Relaxed structures from a DFT study of Pt on Ge's site at the 30° Shockley partial in Ge (Fd-3m)

They can include metastable forms and reference structures, such as a clean host or a free molecule. Learned potentials proposed many of the starting structures, and made any amorphous part.

The defect in the dipole's cell (Ge575Pt), relaxed in r2SCAN:
576
Lattice="21.4749 -19.7064 0.976 20.3655 19.7064 -0.8394 0 0 16.0607" pbc="T T T"
Ge 12.513 9.426 -0.335
Ge 28.773 10.243 -0.278
Ge 17.224 6.147 -0.161
Ge 26.496 6.956 -0.18
Ge 26.472 9.407 -0.194
Ge 14.852 10.241 -0.218
Ge 14.875 12.713 -0.199
Ge 17.279 3.688 -0.089
Ge 24.249 3.683 -0.067
Ge 24.189 6.137 -0.129
Ge 19.546 6.96 -0.131
Ge 19.524 9.419 -0.15
Ge 21.845 10.235 -0.144
Ge 21.851 12.693 -0.118
Ge 17.215 13.523 -0.129
Ge 24.167 13.512 -0.144
Ge 17.271 15.986 -0.054
Ge 24.203 15.97 -0.08
Ge 21.945 2.86 -0.043
Ge 19.613 16.809 -0.029
Ge 19.748 -0.416 0.093
Ge 15.198 0.404 0.077
Ge 22.047 0.404 0.076
Ge 19.89 -2.871 0.196
Ge 12.934 -0.431 0.155
Ge 12.969 -2.903 0.287
Ge 26.909 -2.85 0.283
Ge 29.329 -6.941 0.431
Ge 10.747 -6.306 0.458
Ge 31.66 -6.084 0.538
Ge 10.74 -3.898 0.458
Ge 31.671 -3.581 0.473
Ge 8.411 -7.03 0.584
Ge 6.14 -2.898 0.699
Ge 34.034 -2.81 0.808
Ge 6.2 -0.411 0.874
Ge 34.168 -0.307 1.018
Ge 3.944 0.427 0.971
Ge 41.272 -0.425 1.115
Ge 38.98 0.421 1.169
Ge 4.232 2.886 1.199
Ge 6.602 3.687 1.28
Ge 6.648 6.155 1.368
Ge 34.571 3.742 1.473
Ge 34.572 6.194 1.527
Ge 8.997 6.941 1.581
Ge 11.345 10.274 1.644
Ge 32.316 2.808 1.724
Ge 13.711 6.138 1.749
Ge 29.961 6.992 1.675
Ge 29.946 9.436 1.696
Ge 9.599 -0.655 1.793
Ge 11.435 2.81 1.754
Ge 13.755 3.671 1.835
Ge 27.668 6.143 1.815
Ge 16.039 6.962 1.829
Ge 16.027 9.427 1.804
Ge 25.314 10.225 1.821
Ge 25.313 12.675 1.843
Ge 18.459 2.862 1.943
Ge 25.425 2.866 1.941
Ge 27.724 3.687 1.879
Ge 20.713 6.137 1.887
Ge 23.027 6.954 1.878
Ge 23.002 9.408 1.859
Ge 18.357 10.24 1.853
Ge 18.371 12.703 1.88
Ge 20.698 13.519 1.899
Ge 25.556 0.41 2.041
Ge 20.772 3.68 1.95
Ge 20.748 15.978 1.97
Ge 23.072 16.805 1.952
Ge 16.288 -0.421 2.137
Ge 23.255 -0.417 2.072
Ge 11.747 0.382 2.134
Ge 18.587 0.408 2.098
Ge 18.765 -16.812 2.18
Ge 21.089 -15.984 2.164
Ge 21.141 -13.523 2.243
Ge 21.069 -3.691 2.214
Ge 16.422 -2.877 2.227
Ge 23.383 -2.872 2.222
Ge 30.268 -0.259 2.189
Ge 16.522 -12.702 2.297
Ge 23.469 -12.702 2.261
Ge 16.52 -10.247 2.327
Ge 23.488 -10.236 2.296
Ge 18.834 -9.425 2.29
Ge 25.821 -9.417 2.346
Ge 18.811 -6.968 2.279
Ge 25.816 -6.945 2.329
Ge 14.173 -6.169 2.345
Ge 21.125 -6.148 2.27
Ge 14.129 -3.714 2.292
Ge 28.124 -3.625 2.332
Ge 28.153 -6.111 2.412
Ge 9.581 -3.013 2.432
Ge 30.479 -2.76 2.437
Ge 30.492 -10.277 2.514
Ge 11.896 -9.467 2.453
Ge 11.882 -7.026 2.477
Pt 32.514 0.507 2.538
Ge 32.836 -6.944 2.578
Ge 7.255 -6.223 2.61
Ge 7.277 -3.783 2.652
Ge 35.177 -6.139 2.762
Ge 35.21 -3.661 2.832
Ge 7.576 0.373 2.797
Ge 37.576 -2.879 2.927
Ge 2.827 -0.428 2.972
Ge 0.543 0.418 3.028
Ge 37.734 -0.407 3.119
Ge 35.418 0.458 3.193
Ge 7.801 2.822 3.269
Ge 35.695 2.907 3.447
Ge 10.176 6.082 3.626
Ge 33.425 6.993 3.56
Ge 10.173 3.583 3.687
Ge 31.122 3.792 3.681
Ge 31.103 6.225 3.668
Ge 12.511 6.941 3.728
Ge 12.513 9.427 3.681
Ge 28.79 10.227 3.733
Ge 26.507 6.962 3.829
Ge 26.478 9.413 3.817
Ge 14.847 10.254 3.794
Ge 14.863 12.731 3.812
Ge 14.951 2.854 3.887
Ge 28.866 2.879 3.9
Ge 17.273 3.68 3.928
Ge 24.256 3.682 3.944
Ge 17.218 6.141 3.855
Ge 24.2 6.137 3.883
Ge 19.541 6.957 3.884
Ge 19.524 9.417 3.863
Ge 21.845 10.234 3.869
Ge 21.858 12.694 3.893
Ge 17.205 13.531 3.884
Ge 24.178 13.512 3.867
Ge 24.224 15.972 3.928
Ge 21.952 2.861 3.968
Ge 17.253 15.996 3.959
Ge 19.593 16.814 3.986
Ge 19.795 -0.414 4.095
Ge 26.62 -0.419 4.106
Ge 15.075 0.401 4.125
Ge 22.094 0.406 4.077
Ge 28.879 0.414 4.085
Ge 22.218 -16.816 4.164
Ge 17.635 -15.978 4.216
Ge 24.559 -15.987 4.19
Ge 17.594 -3.698 4.234
Ge 19.897 -2.871 4.21
Ge 12.768 -0.457 4.232
Ge 17.669 -13.524 4.288
Ge 24.619 -13.525 4.272
Ge 19.984 -12.701 4.26
Ge 26.959 -12.714 4.34
Ge 19.993 -10.244 4.294
Ge 15.364 -9.431 4.346
Ge 22.313 -9.426 4.299
Ge 15.344 -6.979 4.339
Ge 22.293 -6.969 4.287
Ge 17.65 -6.153 4.288
Ge 24.614 -6.154 4.319
Ge 24.561 -3.698 4.253
Ge 12.972 -2.905 4.308
Ge 26.875 -2.863 4.299
Ge 13.065 -10.277 4.426
Ge 26.986 -10.243 4.368
Ge 29.335 -6.944 4.448
Ge 29.324 -9.429 4.491
Ge 10.7 -6.178 4.482
Ge 10.684 -3.714 4.489
Ge 31.687 -3.601 4.502
Ge 8.408 -7.029 4.598
Ge 31.671 -6.093 4.552
Ge 6.184 -2.929 4.704
Ge 6.399 -0.461 4.819
Ge 34.061 -2.837 4.856
Ge 4.098 0.406 4.932
Ge 32.17 0.622 5.019
Ge 41.176 -0.417 5.133
Ge 38.869 0.423 5.188
Ge 4.255 2.876 5.2
Ge 34.349 -0.394 5.256
Ge 6.616 3.679 5.274
Ge 6.657 6.15 5.372
Ge 34.566 3.772 5.477
Ge 34.583 6.206 5.549
Ge 32.274 2.971 5.649
Ge 9.002 6.94 5.59
Ge 29.963 6.982 5.724
Ge 29.949 9.427 5.726
Ge 11.345 10.272 5.66
Ge 11.406 2.792 5.784
Ge 13.701 6.126 5.768
Ge 27.661 6.157 5.838
Ge 16.033 6.955 5.842
Ge 16.024 9.423 5.812
Ge 25.313 10.22 5.835
Ge 13.739 3.653 5.855
Ge 27.702 3.707 5.895
Ge 20.716 6.137 5.899
Ge 23.029 6.953 5.888
Ge 23.001 9.407 5.872
Ge 18.356 10.237 5.864
Ge 18.374 12.7 5.885
Ge 25.308 12.67 5.863
Ge 20.703 13.519 5.906
Ge 30.192 -0.381 6.042
Ge 18.464 2.863 5.955
Ge 25.412 2.866 5.966
Ge 20.775 3.681 5.963
Ge 20.755 15.979 5.97
Ge 23.082 16.808 5.953
Ge 16.326 -0.422 6.103
Ge 23.218 -0.419 6.126
Ge 18.616 0.408 6.081
Ge 25.504 0.411 6.111
Ge 18.744 -16.817 6.208
Ge 21.073 -15.989 6.187
Ge 21.066 -3.692 6.232
Ge 16.427 -2.879 6.234
Ge 23.377 -2.873 6.24
Ge 21.128 -13.529 6.261
Ge 16.525 -12.689 6.31
Ge 23.456 -12.706 6.279
Ge 16.524 -10.239 6.344
Ge 23.478 -10.244 6.312
Ge 18.835 -9.42 6.307
Ge 18.811 -6.966 6.299
Ge 25.8 -6.966 6.343
Ge 21.123 -6.148 6.288
Ge 14.135 -3.717 6.312
Ge 28.091 -3.674 6.344
Ge 11.578 0.355 6.257
Ge 11.897 -9.473 6.439
Ge 25.808 -9.43 6.363
Ge 11.886 -7.034 6.439
Ge 14.178 -6.172 6.352
Ge 28.129 -6.142 6.424
Ge 30.417 -2.815 6.425
Ge 30.493 -10.279 6.527
Ge 32.837 -6.948 6.599
Ge 7.248 -6.23 6.63
Ge 9.55 -3.003 6.579
Ge 7.255 -3.792 6.699
Ge 35.18 -6.149 6.797
Ge 35.22 -3.677 6.879
Ge 2.88 -0.422 6.914
Ge 7.396 0.411 6.918
Ge 37.581 -2.88 6.96
Ge 0.586 0.418 6.976
Ge 37.731 -0.411 7.216
Ge 9.532 -0.65 7.253
Ge 35.432 0.452 7.332
Ge 7.766 2.845 7.301
Ge 35.652 2.916 7.464
Ge 10.167 6.086 7.644
Ge 33.427 7.013 7.579
Ge 10.155 3.591 7.707
Ge 31.147 3.714 7.716
Ge 31.132 6.168 7.711
Ge 12.506 6.939 7.744
Ge 12.514 9.423 7.695
Ge 28.777 10.237 7.743
Ge 26.473 9.41 7.834
Ge 14.853 10.238 7.809
Ge 14.88 12.708 7.826
Ge 14.966 2.854 7.9
Ge 28.862 2.895 7.901
Ge 17.281 3.688 7.94
Ge 17.224 6.148 7.867
Ge 24.189 6.139 7.901
Ge 19.547 6.96 7.898
Ge 26.495 6.962 7.85
Ge 19.525 9.419 7.877
Ge 21.846 10.234 7.884
Ge 21.851 12.693 7.908
Ge 17.22 13.519 7.896
Ge 24.168 13.512 7.883
Ge 24.203 15.969 7.945
Ge 29.023 0.445 8.032
Ge 21.942 2.86 7.988
Ge 24.245 3.685 7.964
Ge 17.281 15.98 7.968
Ge 19.621 16.808 7.997
Ge 19.745 -0.417 8.127
Ge 26.732 -0.412 8.103
Ge 15.202 0.405 8.108
Ge 22.042 0.405 8.112
Ge 22.232 -16.819 8.169
Ge 17.61 -15.981 8.238
Ge 24.571 -15.992 8.192
Ge 19.89 -2.872 8.227
Ge 12.937 -0.431 8.186
Ge 17.659 -13.524 8.305
Ge 24.624 -13.53 8.279
Ge 19.978 -12.704 8.278
Ge 26.965 -12.725 8.35
Ge 19.993 -10.245 8.31
Ge 22.312 -9.426 8.316
Ge 22.296 -6.967 8.303
Ge 24.618 -6.151 8.333
Ge 17.64 -6.149 8.305
Ge 17.587 -3.694 8.252
Ge 24.564 -3.691 8.269
Ge 12.971 -2.903 8.316
Ge 26.883 -2.866 8.313
Ge 26.986 -10.252 8.381
Ge 13.049 -10.248 8.447
Ge 15.36 -9.43 8.363
Ge 15.334 -6.979 8.358
Ge 29.323 -9.434 8.506
Ge 29.326 -6.95 8.462
Ge 10.748 -6.307 8.487
Ge 10.741 -3.899 8.487
Ge 31.662 -3.597 8.508
Ge 8.414 -7.035 8.608
Ge 31.661 -6.092 8.564
Ge 6.141 -2.9 8.726
Ge 34.036 -2.83 8.888
Ge 6.201 -0.412 8.894
Ge 3.944 0.427 8.986
Ge 41.298 -0.426 9.123
Ge 39.017 0.417 9.171
Ge 4.234 2.885 9.225
Ge 34.252 -0.379 9.346
Ge 6.603 3.686 9.308
Ge 6.648 6.154 9.398
Ge 34.563 3.77 9.517
Ge 34.583 6.208 9.565
Ge 8.997 6.94 9.611
Ge 29.954 7.015 9.713
Ge 29.943 9.45 9.731
Ge 11.346 10.27 9.673
Ge 9.596 -0.656 9.82
Ge 11.434 2.81 9.784
Ge 32.259 3 9.759
Ge 13.712 6.137 9.78
Ge 27.665 6.156 9.849
Ge 16.029 9.424 9.832
Ge 13.755 3.67 9.866
Ge 27.709 3.703 9.913
Ge 20.714 6.139 9.918
Ge 16.04 6.96 9.859
Ge 23.028 6.955 9.909
Ge 23.003 9.41 9.89
Ge 18.359 10.237 9.882
Ge 25.315 10.226 9.852
Ge 18.377 12.697 9.907
Ge 25.313 12.676 9.872
Ge 20.703 13.516 9.927
Ge 18.46 2.864 9.975
Ge 25.417 2.867 9.976
Ge 20.773 3.682 9.983
Ge 20.756 15.975 9.995
Ge 23.079 16.804 9.979
Ge 23.246 -0.417 10.116
Ge 30.085 -0.392 10.1
Ge 18.591 0.409 10.134
Ge 25.54 0.411 10.088
Ge 18.767 -16.817 10.209
Ge 21.088 -15.985 10.193
Ge 21.068 -3.69 10.246
Ge 16.29 -0.419 10.171
Ge 11.745 0.381 10.164
Ge 21.139 -13.526 10.272
Ge 16.525 -12.686 10.33
Ge 23.465 -12.708 10.291
Ge 23.481 -10.247 10.326
Ge 18.836 -9.419 10.321
Ge 18.813 -6.965 10.31
Ge 21.125 -6.146 10.301
Ge 14.13 -3.711 10.323
Ge 16.423 -2.875 10.258
Ge 23.38 -2.872 10.255
Ge 16.525 -10.237 10.359
Ge 25.81 -9.432 10.376
Ge 25.798 -6.969 10.358
Ge 14.174 -6.165 10.376
Ge 28.126 -6.146 10.441
Ge 28.084 -3.68 10.362
Ge 30.404 -2.821 10.444
Ge 32.243 0.642 10.39
Ge 30.492 -10.28 10.543
Ge 11.896 -9.46 10.486
Ge 11.882 -7.022 10.509
Ge 9.58 -3.014 10.461
Ge 32.842 -6.95 10.605
Ge 7.258 -6.228 10.639
Ge 7.277 -3.786 10.68
Ge 35.192 -6.165 10.799
Ge 7.57 0.372 10.826
Ge 35.242 -3.699 10.869
Ge 37.611 -2.895 10.958
Ge 2.846 -0.429 10.992
Ge 0.57 0.417 11.042
Ge 37.903 -0.436 11.169
Ge 35.648 0.403 11.246
Ge 7.8 2.821 11.299
Ge 35.706 2.886 11.463
Ge 33.431 7.012 11.594
Ge 10.171 3.583 11.717
Ge 31.106 3.882 11.735
Ge 10.175 6.081 11.656
Ge 31.096 6.287 11.727
Ge 12.514 9.426 11.712
Ge 12.51 6.94 11.759
Ge 14.852 10.24 11.828
Ge 28.791 10.229 11.772
Ge 14.875 12.712 11.845
Ge 14.95 2.854 11.918
Ge 28.875 2.892 11.916
Ge 17.218 6.141 11.886
Ge 24.2 6.139 11.917
Ge 19.541 6.958 11.916
Ge 26.506 6.968 11.864
Ge 19.524 9.417 11.895
Ge 26.478 9.418 11.851
Ge 21.846 10.235 11.9
Ge 21.859 12.694 11.925
Ge 17.216 13.516 11.917
Ge 24.178 13.512 11.899
Ge 21.954 2.863 12.003
Ge 17.272 3.68 11.959
Ge 24.257 3.684 11.981
Ge 17.274 15.976 11.989
Ge 24.224 15.972 11.96
Ge 19.612 16.807 12.017
Ge 19.801 -0.412 12.135
Ge 26.654 -0.411 12.142
Ge 22.102 0.409 12.123
Ge 28.921 0.424 12.087
Ge 22.227 -16.817 12.189
Ge 17.64 -15.978 12.242
Ge 24.564 -15.987 12.218
Ge 19.9 -2.867 12.242
Ge 15.073 0.401 12.156
Ge 17.674 -13.521 12.315
Ge 24.622 -13.525 12.301
Ge 19.989 -12.7 12.29
Ge 19.995 -10.242 12.324
Ge 22.315 -9.425 12.33
Ge 22.294 -6.966 12.318
Ge 24.616 -6.152 12.349
Ge 17.653 -6.148 12.319
Ge 17.597 -3.694 12.267
Ge 24.564 -3.693 12.286
Ge 12.97 -2.904 12.339
Ge 26.879 -2.861 12.331
Ge 12.765 -0.457 12.263
Ge 26.961 -12.714 12.371
Ge 26.987 -10.243 12.398
Ge 15.368 -9.42 12.377
Ge 15.347 -6.971 12.371
Ge 13.07 -10.264 12.46
Ge 29.326 -9.429 12.521
Ge 29.336 -6.945 12.474
Ge 10.699 -6.175 12.513
Ge 10.682 -3.712 12.52
Ge 31.689 -3.595 12.513
Ge 8.407 -7.028 12.634
Ge 31.674 -6.09 12.572
Ge 6.185 -2.931 12.734
Ge 34.087 -2.856 12.874
Ge 6.397 -0.462 12.852
Ge 4.094 0.405 12.968
Ge 32.336 0.631 12.959
Ge 34.486 -0.424 13.223
Ge 41.259 -0.428 13.169
Ge 38.988 0.419 13.22
Ge 4.255 2.876 13.232
Ge 6.617 3.678 13.305
Ge 6.658 6.151 13.403
Ge 34.596 3.775 13.495
Ge 32.305 2.982 13.635
Ge 34.598 6.211 13.571
Ge 9.002 6.941 13.622
Ge 11.345 10.277 13.691
Ge 11.403 2.792 13.815
Ge 13.701 6.126 13.799
Ge 29.964 6.992 13.785
Ge 16.026 9.42 13.848
Ge 29.949 9.436 13.776
Ge 13.737 3.653 13.886
Ge 27.715 3.705 13.921
Ge 20.715 6.138 13.931
Ge 27.665 6.156 13.869
Ge 16.033 6.953 13.876
Ge 23.028 6.954 13.921
Ge 23 9.408 13.905
Ge 18.357 10.235 13.899
Ge 25.312 10.222 13.869
Ge 18.376 12.697 13.924
Ge 25.307 12.671 13.896
Ge 20.704 13.517 13.941
Ge 30.301 -0.35 14.013
Ge 18.464 2.864 13.987
Ge 25.424 2.867 13.999
Ge 20.775 3.682 13.995
Ge 20.758 15.977 14.009
Ge 23.084 16.808 13.989
Ge 16.323 -0.421 14.134
Ge 18.612 0.41 14.113
Ge 18.769 -16.814 14.227
Ge 21.09 -15.982 14.212
Ge 23.253 -0.413 14.167
Ge 25.555 0.414 14.158
Ge 21.138 -13.522 14.29
Ge 16.536 -12.681 14.338
Ge 23.464 -12.7 14.309
Ge 23.484 -10.237 14.342
Ge 18.841 -9.415 14.338
Ge 18.815 -6.961 14.33
Ge 21.129 -6.143 14.32
Ge 14.134 -3.715 14.343
Ge 21.072 -3.686 14.264
Ge 16.426 -2.878 14.264
Ge 23.385 -2.868 14.274
Ge 11.574 0.355 14.288
Ge 16.53 -10.232 14.373
Ge 25.815 -9.422 14.393
Ge 25.81 -6.955 14.372
Ge 14.178 -6.17 14.383
Ge 28.112 -3.655 14.371
Ge 30.446 -2.795 14.443
Ge 11.897 -9.467 14.471
Ge 11.886 -7.029 14.472
Ge 28.141 -6.128 14.45
Ge 30.494 -10.276 14.559
Ge 32.836 -6.939 14.627
Ge 9.548 -3.002 14.611
Ge 7.247 -6.227 14.664
Ge 7.253 -3.79 14.733
Ge 35.185 -6.162 14.823
Ge 35.233 -3.692 14.895
Ge 37.597 -2.892 14.979
Ge 2.888 -0.423 14.963
Ge 0.598 0.416 15.035
Ge 7.391 0.411 14.953
Ge 37.832 -0.429 15.207
Ge 9.528 -0.65 15.287
Ge 35.568 0.452 15.261
Ge 7.764 2.845 15.334
Ge 35.689 2.918 15.478
Ge 33.434 7.007 15.602
Ge 10.153 3.591 15.739
Ge 10.166 6.086 15.675
Ge 31.156 6.127 15.748
Ge 31.203 3.639 15.757
Ge 12.505 6.941 15.775
Ge 14.964 2.854 15.93
Ge 28.891 2.89 15.92
Ge 26.832 -0.396 16.147
Ge 29.176 0.458 16.089
Ge 22.235 -16.817 16.202
Ge 24.574 -15.99 16.225
Ge 17.636 -15.973 16.256
Ge 17.671 -13.517 16.331
Ge 24.627 -13.527 16.31
Ge 19.988 -12.697 16.308
Ge 19.999 -10.239 16.34
Ge 22.32 -9.418 16.347
Ge 22.305 -6.958 16.334
Ge 17.64 -6.15 16.335
Ge 17.586 -3.694 16.282
Ge 24.581 -3.678 16.3
Ge 26.967 -12.721 16.382
Ge 26.989 -10.247 16.411
Ge 15.362 -9.432 16.392
Ge 15.334 -6.98 16.389
Ge 24.631 -6.139 16.364
Ge 13.051 -10.25 16.474
Ge 29.325 -9.429 16.538
